Simulation summary

Q: What does GGA-PBE give for Zn₃Ge₃P₄F₄ (space group Imm2)?
A: The unit-cell parameter a is 7.596 Å, the b is 7.715 Å, the unit-cell parameter c is 9.188 Å, the mass density is 3.787 g/cm3, the nearest-neighbor distance averaged over all atoms is 2.130 Å and the minimum first-shell distance around F is 2.039 Å.

Q: What does PBE+U give for Bi₂SbFe₃O₉ (space group C2/m)?
A: The unit-cell parameter a is 17.94 Å, the b is 7.877 Å, the unit-cell parameter c is 5.625 Å and the conventional-cell β is 108.1 °.

Q: What does GGA-PBEsol give for Sb₄N₃F₃ (space group C2/m) (pressure: 6 GPa)?
A: The unit-cell parameter a is 11.82 Å, the b is 3.527 Å, the unit-cell parameter c is 9.199 Å, the mass density is 6.996 g/cm3, the nearest-neighbor distance averaged over all atoms is 2.168 Å and the minimum first-shell distance around N is 2.080 Å.

Q: What does GGA-PBE give for Nb₂WCN₂ (space group P3m1)?
A: The unit-cell parameter a is 2.949 Å, the unit-cell parameter c is 8.640 Å, the mass density is 10.46 g/cm3, the nearest-neighbor distance averaged over all atoms is 2.206 Å, the minimum first-shell distance around Nb is 2.215 Å and the maximum distance from Nb to its first-shell neighbors is 2.279 Å.

Task: estimate the r²SCAN result for La2YAl3O9 (space group P-3m1) (+1.6% uniaxial strain along [11-20]).
Answer: unit-cell parameter a 5.316 Å, unit-cell parameter c 6.478 Å, mass density 6.136 g/cm3, nearest-neighbor distance averaged over all atoms 2.027 Å, minimum first-shell distance around O 1.866 Å and maximum distance from O to its first-shell neighbors 1.893 Å

Task: estimate the GGA-PBEsol result for NbMnB (space group Fmmm).
Answer: unit-cell parameter a 4.594 Å, b 7.416 Å, unit-cell parameter c 7.812 Å, mass density 7.918 g/cm3 and nearest-neighbor distance averaged over all atoms 2.288 Å

Q: What does GGA-PBE give for Sn2GeSi (space group P3m1)?
A: The unit-cell parameter a is 4.327 Å, the unit-cell parameter c is 7.124 Å, the mass density is 4.860 g/cm3, the nearest-neighbor distance averaged over all atoms is 2.648 Å, the minimum first-shell distance around Sn is 2.641 Å and the maximum distance from Sn to its first-shell neighbors is 2.692 Å.

Task: estimate the r²SCAN result for YScAl₄N₆ (space group Cm).
Answer: unit-cell parameter a 15.67 Å, b 3.014 Å, unit-cell parameter c 5.403 Å, mass density 4.481 g/cm3, nearest-neighbor distance averaged over all atoms 2.048 Å and conventional-cell β 108.9 °